DFT results

| Crystal | Symmetry | Case | Functional | Remark | Result |
|---|---|---|---|---|---|
| PdNi2 | P-3m1 | (10-10) surface, 9.0 Å film | PBEsol | - | D(E) averaged from about 0.2 eV below to about 0.2 eV above EF 1.664 states/eV per atom; spin polarisation in the vicinity of the Fermi level -67.74 %; maximum site-projected spin moment 0.839 μB |
| tetragonal ScCo₄Sn₂Ge₄ (100) | I4̄2m, #121 | thickness t = 9.7 Å | r2SCAN+rVV10 | - | workfunction 4.65 eV |
| Co3PtNi2 | P3m1 | (11-20) surface, 6.4 Å film | r2SCAN | - | specific surface energy 2.14 J/m2 |
| tetragonal Ag₇Cu (110) | P4/mmm, #123 | thickness t = 10.1 Å | EAM (force field) | - | specific surface energy 0.96 J/m2 |
| tetragonal PrZnSbO (101) | P4/nmm, #129 | thickness t = 3.7 Å | MGGAC | - | magnetic moment per atom 0.50 μB per atom |
| SrAuAs | I41md | - | r2SCAN | - | D(E) averaged from about 0.2 eV below to about 0.2 eV above EF 0.204 states/eV per atom |
| tetragonal MgSc₂Ir | P4/mmm, #123 | - | HSE06 | doubtful | average Fermi velocity 5.392 10⁵ m/s |
| hexagonal Hf₄SbAs₂P (112̄0) | P6̄m2, #187 | thickness t = 9.4 Å | HSE06 | - | D(E) averaged from about 0.2 eV below to about 0.2 eV above EF 0.428 states/eV per atom |
| hexagonal BaIr | P6₃/mmc, #194 | - | BEEF-vdW | - | D(E) averaged from about 0.4 eV below to about 0.4 eV above EF 1.226 states/eV per atom |
| orthorhombic V₁₁Fe (001) | Immm, #71 | thickness t = 18.6 Å | r2SCAN | - | workfunction 4.87 eV |
| tetragonal CuInSn₂ | P4/mmm, #123 | neutral vacant In site, 32-atom supercell | LDA | - | D(E) averaged from about 0.4 eV below to about 0.4 eV above EF 0.405 states/eV per atom |
| monoclinic Ir₈Rh₂Co | C2/m, #12 | - | PET-OMat-S (machine-learned potential) | - | formation enthalpy -0.01 eV atom⁻¹ |
| monoclinic KGaH | C2/m, #12 | - | HSE06 | - | calculated band gap Eg 0.00 eV |
| hexagonal ScPtSn | P6̄2m, #189 | - | r2SCAN | - | D(E) averaged from about 0.4 eV below to about 0.4 eV above EF 0.311 states/eV per atom |
| Nb2Ti3C5 | C2/m | (100) surface, 17.8 Å film | r2SCAN | - | D(E) averaged from about 0.2 eV below to about 0.2 eV above EF 0.291 states/eV per atom |
| tetragonal Sr₄PbS₅ (100) | I4/mmm, #139 | thickness t = 4.2 Å | r2SCAN+rVV10 | - | ionization energy 4.73 eV |
| Hf2CoNi6 | - | (001) film, about 12 Å thick (on the ordered crystal's own axes), with Pt for the outermost Ni | HSE06 | - | calculated band gap Eg 0.00 eV |
| tetragonal Rb₂NiBr₄Cl₂ | I4/mmm, #139 | neutral vacant Rb site, 36-atom supercell | r2SCAN | - | average displacement of first-nearest-neighbor atoms away from the defect site 0.028 angstrom; greatest distance moved by any host atom 0.131 angstrom |
| YZrZn₂ | - | (110)-oriented film, approximately 7 Å thick, indexed in the ordered unit cell, with La on the outermost Y sites | PBEsol | - | mean distance to the closest neighbouring atom 2.845 angstrom; vertical distance between the top and bottom atoms 5.729 angstrom; nearest-neighbour distance from a substitution site to the rest of the slab 3.124 angstrom |
| InRhO3 | Pnma | - | HSE06 | - | lattice parameter a 5.402 angstrom; b 7.686 angstrom; lattice parameter c 5.241 angstrom; crystallographic density Dx 8.113 g/cm³; mean distance to the closest neighbouring atom 2.049 angstrom; shortest interatomic distance d_min 2.011 angstrom |
| TaCrGe | - | (101̄0)-oriented film, ~12 Å thick, indexed on the ordered crystal's axes | PBEsol | - | lattice parameter a 3.301 angstrom; b 6.694 angstrom; mean distance to the closest neighbouring atom 2.491 angstrom; vertical distance between the top and bottom atoms 10.17 angstrom |
| tetragonal MgZr₃Co₂ (101) | P4/mmm, #123 | thickness t = 5.9 Å | HSE06 | doubtful | D(E) averaged from about 0.2 eV below to about 0.2 eV above EF 0.425 states/eV per atom |
| trigonal TaPt₃S₄Se₄ | P3m1, #156 | S-site Br (site 4 of 4), 1 out of 12 | r2SCAN | doubtful: it includes the strain energy of another functional's geometry | substitution energy E_sub -0.06 eV |
| tetragonal Ca₃MgIn₁₂ | P4/mmm, #123 | - | r2SCAN-L | doubtful | D(E) averaged from about 0.4 eV below to about 0.4 eV above EF 0.483 states/eV per atom |